| formula | system | theory | remark | result |
|---|---|---|---|---|
| Ge-Si bond breaking by H2O in the water-solvated GeH₂F-SiH₃ cluster model of SiGe | 3 further explicit waters, in pure water, direct path with no adduct | ωB97M-V/SMD//B3LYP-D4 | this method missed its lab check; ωB97M-V's barriers for Ge and SiGe are far above those from measured etch rates | Gibbs energy barrier at 25 °C (largest rise from the reactants or any minimum reached first) 166.1 kJ/mol; log10 of the Eyring rate per bond in s⁻¹ (25 °C, in pure water) -16.3 |
| aqueous cleavage of the Zn-O bond of Zn(OH)(H2O)2-OZn(OH)(H2O)2 (a cluster model of an oxide of In, Ga, Zn or Sn, such as IGZO or ITO) by NH2OH (by its O) | 3 further explicit waters, etchant at 1 mol/L, a path on which the metal first binds the new group | LC-ωPBE-D3(BJ)/SMD//B3LYP-D4 | this method missed its lab check; the metal has fewer neighbors than in many solids, so may react far more easily than its film; the metal may hold too few waters; ωB97M-V's barriers on metals are below measured ones; forms with a further bridge, which can be much lower, were left out | Gibbs energy barrier at 25 °C (largest rise from the reactants or any minimum reached first, even off the path) 34.2 kJ/mol; log10 of the Eyring rate per bond in s⁻¹ (25 °C, 1 mol/L of etchant) 6.8 |
| aqueous oxidation of the Si-P bond of SiH2(OH)-PH2 (a cluster model of phosphorus-doped silicon) by H2O2 with HCl | 3 further explicit waters, etchant at 1 mol/L, its parts already together, an alternative to the lowest path found, multistep oxidation | r²SCAN-D4/SMD//B3LYP-D4 | this method missed its lab check | Gibbs energy barrier at 25 °C (largest rise from the reactants or any minimum reached first) 57.0 kJ/mol |
| cleavage of the Al–N bond by aqueous HF₂⁻ in the AlCl₂(H₂O)-NHAl(OH)₂(H₂O) cluster model of AlN | 3 further explicit waters, etchant at 1 mol/L, a path on which the metal first binds the new group | r²SCAN-D4/SMD//B3LYP-D4 | this method missed its lab check; the metal has fewer neighbors than in many solids, so may react far more easily than its film; the metal may hold too few waters; ωB97M-V's barriers on metals are below measured ones; forms with a further bridge, which can be much lower, were left out | Gibbs energy barrier at 25 °C (largest rise from the reactants or any minimum reached first) 48.6 kJ/mol; log10 of the Eyring rate per bond in s⁻¹ (25 °C, 1 mol/L of etchant) 4.3 |
| F⁻-induced Si–Si bond scission in the silicon model cluster Si(OH)₃–SiH(SiH₃)₂ in water | 3 further explicit waters, etchant at 1 mol/L, associative path | PBE0-D3(BJ)/SMD//B3LYP-D4 | this method missed its lab check | Gibbs energy barrier at 25 °C (largest rise from the reactants or any minimum reached first) 44.3 kJ/mol; log10 of the Eyring rate per bond in s⁻¹ (25 °C, 1 mol/L of etchant) 5.0 |
| cleavage of the Si–Ge bond by aqueous HF₂⁻ in the SiH₂(OH)-Ge(SiH₃)₃ cluster model of SiGe | 3 further explicit waters, etchant at 1 mol/L, associative path | r²SCAN-D4/SMD//B3LYP-D4 | this method missed its lab check; rough, as its top isn't a saddle; ωB97M-V's barriers for Ge and SiGe are far above those from measured etch rates | Gibbs energy barrier at 25 °C (largest rise from the reactants or any minimum reached first) 41.0 kJ/mol; log10 of the Eyring rate per bond in s⁻¹ (25 °C, 1 mol/L of etchant) 5.6 |
| HF-mediated Si–O bond scission in the SiO₂ model cluster Si(OH)₂F-OSiH₃ in water | 2 further explicit waters, etchant at 1 mol/L, associative path | r²SCAN-D4/SMD//B3LYP-D4 | this method missed its lab check | Gibbs energy barrier at 25 °C (largest rise from the reactants or any minimum reached first) 36.8 kJ/mol; log10 of the Eyring rate per bond in s⁻¹ (25 °C, 1 mol/L of etchant) 6.3 |
| Si–Si oxidation reaction between the HO₂⁻ anion and the SiF₃–SiH₂F molecular cluster model of silicon in water | 3 further explicit waters, etchant at 1 mol/L, multistep oxidation | r²SCAN-D4/SMD//B3LYP-D4 | this method missed its lab check | Gibbs energy barrier at 25 °C (largest rise from the reactants or any minimum reached first) 40.2 kJ/mol; log10 of the Eyring rate per bond in s⁻¹ (25 °C, 1 mol/L of etchant) 5.8 |
| aqueous cleavage of the Ge-O bond of Ge(GeH3)3-OGeH3 (a cluster model of germanium's native oxide) by H2O2 (keeping its O-O bond) | 3 further explicit waters, etchant at 1 mol/L, direct path with no adduct | ωB97M-V/SMD//B3LYP-D4 | this method missed its lab check; rough, as its top isn't a saddle | Gibbs energy barrier at 25 °C (largest rise from the reactants or any minimum reached first) 107.9 kJ/mol; log10 of the Eyring rate per bond in s⁻¹ (25 °C, 1 mol/L of etchant) -6.1; log10 of the second-order Eyring rate constant per bond in L mol⁻¹ s⁻¹ (25 °C, dilute limit) -6.1 |
| reaction Si(CH₃)₂(NH₂)-NHSiH₃ + HO₂⁻ (aq, Si-N cleavage, anion O-O bond kept, SiCN cluster model) | 3 further explicit waters, etchant at 1 mol/L, an alternative to the lowest path found, associative path | PBE0-D3(BJ)/SMD//B3LYP-D4 | this method missed its lab check; ωB97M-V's Si-N barriers are far below those from measured etch rates | Gibbs energy barrier at 25 °C (largest rise from the reactants or any minimum reached first) 80.9 kJ/mol |
| oxidation of the Si–H bond in Si(OH)₃-H by ClO⁻ in water | 3 further explicit waters, etchant at 1 mol/L, multistep oxidation | ωB97M-V/C-PCM//B3LYP-D4 | this method missed its lab check; only the oxidant's O transfer was searched, and its Cl transfer may be much faster | Gibbs energy barrier at 25 °C (largest rise from the reactants or any minimum reached first) 67.7 kJ/mol; log10 of the Eyring rate per bond in s⁻¹ (25 °C, 1 mol/L of etchant) 0.9 |
| reaction Sn(CH₃)₂(OH)-OSn(OH)₂CH₃ + HCl (aqueous Sn–O cleavage, tin-oxo resist cluster model) | 3 further explicit waters, etchant at 1 mol/L, its parts already together, a path on which the metal first binds the new group | ωB97M-V/SMD//B3LYP-D4 | this method missed its lab check; the vibrations don't confirm a saddle; a lower path may exist; the metal has fewer neighbors than in many solids, so may react far more easily than its film; the metal may hold too few waters; ωB97M-V's barriers on metals are below measured ones; forms with a further bridge, which can be much lower, were left out | Gibbs energy barrier at 25 °C (largest rise from the reactants or any minimum reached first) 22.5 kJ/mol; log10 of the Eyring rate per bond in s⁻¹ (25 °C, 1 mol/L of preassociated etchant) 8.8 |
| the aqueous cleavage of the Ge-O bond of Ge(OH)3-OGe(OH)3 (a cluster model of GeO2) by H3PO4 | 1 further explicit water, etchant at 1 mol/L, associative path | r²SCAN-D4/SMD//B3LYP-D4 | this method missed its lab check | Gibbs energy barrier at 25 °C (largest rise from the reactants or any minimum reached first) 36.7 kJ/mol; log10 of the Eyring rate per bond in s⁻¹ (25 °C, 1 mol/L of etchant) 6.4 |
| Al-O bond breaking by H2O in the water-solvated Al(OH)F(H₂O)-OAl(OH)₂(H₂O) cluster model of Al₂O₃ | 3 further explicit waters, in pure water, hydrolysis | PBE0-D3(BJ)/SMD//B3LYP-D4 | this method missed its lab check; the metal has fewer neighbors than in many solids, so may react far more easily than its film; the metal may hold too few waters; ωB97M-V's barriers on metals are below measured ones; forms with a further bridge, which can be much lower, were left out | Gibbs energy barrier at 25 °C (largest rise from the reactants or any minimum reached first) 34.9 kJ/mol; log10 of the Eyring rate per bond in s⁻¹ (25 °C, in pure water) 6.7 |
| B-N bond hydrolysis (aq) of the BN cluster model B(NH₂)₂-NHB(NH₂)₂ | 3 further explicit waters, in pure water, associative path | ωB97M-V/C-PCM//B3LYP-D4 | this method missed its lab check | Gibbs energy barrier at 25 °C (largest rise from the reactants or any minimum reached first) 107.8 kJ/mol; log10 of the Eyring rate per bond in s⁻¹ (25 °C, in pure water) -6.1 |
| Zn-O bond cleavage in Zn(OH)(H₂O)₂-OGa(OH)₂(H₂O) (a cluster model for In, Ga, Zn or Sn oxides such as IGZO or ITO) by HF₂⁻ in aqueous solution | 3 further explicit waters, etchant at 1 mol/L, a path on which the metal first binds the new group | r²SCAN-D4/SMD//B3LYP-D4 | this method missed its lab check; another path, with a much lower barrier, may be taken instead; rough, as its top isn't a saddle; the metal has fewer neighbors than in many solids, so may react far more easily than its film; the metal may hold too few waters; ωB97M-V's barriers on metals are below measured ones; forms with a further bridge, which can be much lower, were left out | Gibbs energy barrier at 25 °C (largest rise from the reactants or any minimum reached first) 21.3 kJ/mol; log10 of the Eyring rate per bond in s⁻¹ (25 °C, 1 mol/L of etchant) 9.1 |